| compound | case | method | remark | log10(kf/s⁻¹) at 200 °C | log10(kf/s⁻¹) at 300 °C | log10(kf/s⁻¹) at 400 °C |
|---|---|---|---|---|---|---|
| the reaction Ru(EtCp)(dmpd)* → Ru(dmpd)* + (EtCp)* on Ru(0001) precovered with 5.0 O per nm² | 1.59 nm² cell, dmpd: 2,4-dimethylpentadienyl | harmonic transition-state theory on RPBE//rev-vdW-DF2 | the saddle is mainly another motion than the bond's breaking; may be too fast, as any rise to the separated fragments isn't counted; the reactant is unbound in this method, so this means little | -8.4 | -4.6 | -2.0 |